DFT results

Within r2SCAN, GaIn₄P₄Sb (Imm2, No. 44) is found to have an E_f of -0.32 eV per atom. Within PBEsol, HfTa2TiSi2 (Pmc21) is found to have an E_f of -0.70 eV per atom. Within PET-OMAD-S (machine-learned potential), ordered W₀.₇₅Mo₀.₂₅C (P6̄m2, No. 187) is found to have an E_f of -0.24 eV per atom. CuIrZr (Cmcm, No. 63) was studied in HSE06 (remark: doubtful: it includes the strain energy of another functional's geometry), where its E_f equals -0.67 eV per atom.